Simulation summary

Compound & Symmetry & Functional & Refractive index at long wavelengths & Electronic permittivity & Refractive index at 589 nm & Birefringence at long wavelengths & Birefringence at 589 nm & Onset of direct absorption at 1 per μm [eV] \\
\hline
CuFe3(PO4)4 & Pm & r2SCAN+U shifted to the HSE06 gap & 2.15 & 4.63 & 2.06 & 0.097 & 0.657 & 1.40 \\
HgCd4Cl8 & C2/m & r2SCAN+rVV10 shifted to the HSE06 gap & 1.93 & 3.74 & 1.99 & 0.044 & 0.054 & 3.38 \\
NaTlFeBr5 & C2/c & r2SCAN+U+rVV10 shifted to the HSE06 gap & 1.95 & 3.79 & 2.12 & 0.068 & 0.110 & 2.52 \\
Na2Cr2AsS6 & C2/m & r2SCAN shifted to the HSE06 gap & 2.81 & 7.90 & 3.30 & 0.504 & 0.801 & 1.88 \\